Calculated properties

Crystal & Symmetry & System & Functional & Remark & Result \\
\hline
substitutional N at the O site in amorphous Ga$_{2}$O$_{3}$ & - & mean value over the sites & HSE06 & a learned potential made the glass; not checked against measurements, and a related check on crystals missed; a single hole may be bound too weakly & (+1/0) donor level below the conduction band 1.60 eV; (0/-1) acceptor level below the conduction band 1.54 eV; (+1/0) donor level above the valence band 1.95 eV; (0/-1) acceptor level above the valence band 2.02 eV \\
Co_4/1T-HfS$_{2}$ (monolayer) & - & unreacted with the surface & rev-vdW-DF2 & the same calculation in r2SCAN+rVV10 missed its lab check; the flat form isn't level & energy of the heaped or upright form less the flat-lying form 1.96 eV \\
Al$_{2}$NiSc & #63 & - & LAK & not checked against measurements & ρλ along the a axis at constant λ 11.7 ×10⁻¹⁶ Ω m²; resistivity–mean free path product for transport along b, constant-λ approximation 16.2 ×10⁻¹⁶ Ω m²; c-axis ρ₀λ figure of merit in the constant-mean-free-path approximation 24.1 ×10⁻¹⁶ Ω m²; orientation-averaged ρ₀λ figure of merit in the constant-mean-free-path approximation 15.9 ×10⁻¹⁶ Ω m² \\
bimolecular surface reaction of Al(CH$_{3}$)$_{2}$ and MoCl$_{5}$ adsorbates to Al(CH$_{3}$)$_{2}$Cl and MoCl$_{4}$ adsorbates on the (111) face of molybdenum & - & - & RPBE//rev-vdW-DF2 & a lower minimum lies just before the saddle; no saddle was found on the path; further bonds break past the saddle & energy barrier of the proposed pathway from the isolated adsorbed reactants 0.13 eV \\
amorphous Si$_{3}$N$_{4}$ film surface with NH$_{2}$ and NH site densities of 4.3 and 4.3 nm⁻², respectively & - & reaction Mo(CO)6 → MoC6O6(NH2)* (in which the surface's Si-N bond parts, with what it took from the surface in brackets) at a full inhibitor layer of benzenethiol (bound by PhSH + NH2* → C6H5S* + NH3; 3.4 per nm²), lateral cell area 1.16 nm², under 10 Pa of gas & transition-state theory on optB88-vdW//r2SCAN+rVV10 & not checked against measurements; its edge-sharing tetrahedra may be unusually reactive; one patch of a glass that a learned potential made; the slab has a lower form; with estimated vibrations & log10 k$_{fwd}$ (k$_{fwd}$ in s⁻¹, adsorbed reactant) at 250 °C -16.4 \\
tetragonal (P42/nmc) Hf0.5Zr0.5O2 with Al on 6.25% of the cation sites and compensating vacancies on 1.56% of the O sites & - & clamped to the polar phase's (111) plane at +1% biaxial strain, in its own lowest orientation, one quasi-random Hf15Zr15Al2O63 cell & r²SCAN & not checked against measurements; the tetragonal cell is distorted, and is tetragonal only on average & shortest lattice parameter of the pseudocubic cell 5.067 Å; intermediate-length cell edge in the pseudocubic setting 5.071 Å; largest of the three pseudocubic cell lengths 5.224 Å \\
the gas-phase dissociation MoCp2(NH2)2 → MoCp2(NH2) + NH2 & - & - & B2GP-PLYP-D3(BJ)//ωB97X-D3(BJ) & not checked against measurements & bond dissociation energy (BDE) at 0 K 2.16 eV \\
oxidative addition reaction IrCl(CO)$_{3}$ + NH$_{3}$ → IrH(NH$_{2}$)Cl(CO)$_{3}$ in the gas phase & - & - & r2SCAN-D4//ωB97X-D3(BJ) & the same calculation in ωB97M-V missed its lab check on transition metals' reaction enthalpies & enthalpy of reaction at 298 K 55.8 kJ/mol \\
a free-standing (101) film of 2 cation layers cut from tetragonal (P42/nmc) Hf0.5Zr0.5O2 & - & indexed on a 3.6 × 3.6 × 5.2 Å cell, Hf and Zr in alternate planes, bare & r2SCAN+rVV10 & not checked against measurements & diagonal component of the surface stress tensor along the 7.16 Å cell edge (tension positive) 5.78 N/m; surface stress ⊥ 7.16 Å cell edge (+ tensile, − compressive) 5.34 N/m; shear surface stress along the 7.16 Å cell edge (absolute value) 0.01 N/m \\
InP:C (F-43m, N_C = 7.3×10²⁰ cm⁻³, 3.7% of In sites) & - & periodic array of neutral dopants, at the undoped r2SCAN+rVV10 lattice, site symmetry 3m, no spin-orbit coupling & TASK on r2SCAN geometries & not checked against measurements; another form is close in energy, and other methods may prefer it & computed mean height above the valence band edge of the minority-spin impurity band in the forbidden gap 1.30 eV; computed E$_{bottom}$(in-gap impurity band, minority spin) − E$_{VBM}$ 0.98 eV; computed top of the minority-spin in-gap impurity band relative to the VBM 1.42 eV; minority-spin in-gap impurity band filling 0.0 %; C contribution to the minority-spin impurity band in the band gap 27 %; contribution from the neighbours of C to the impurity band in the band gap (minority spin) 18 % \\
gaseous MoO2Cl2(NHMe2) & - & name: dichloro(dimethylamine)dioxomolybdenum & ωB97M-V//ωB97X-D3(BJ) & not checked against measurements & vertical ionization energy 10.68 eV; adiabatic ionisation potential (AIP) for forming the cation as weakly bound fragments 8.60 eV; E(neutral) − E(anion) with both at the neutral equilibrium geometry 1.76 eV; adiabatic electron affinity (AEA) 2.33 eV; anion VDE 2.74 eV \\
α-Ta & - & carbon interstitial (C$_\text{i}$), in the lowest-lying minimum on its diffusion path & RPBE & the same calculation in PBEsol missed its lab check & Ω$_{rel}$ 8.0 Å3 \\